Computed values

CaCu2Se4Si (space group I-42m) | LDA | lowest optical-branch frequency at the BZ center (negative for an imaginary mode): 23.92 cm-1
Cs3IO (space group Pm-3m), keeping the Rb3OI lattice | SevenNet-0 (machine-learned potential) | lowest optical-branch frequency at the BZ center (negative for an imaginary mode): -41.52 cm-1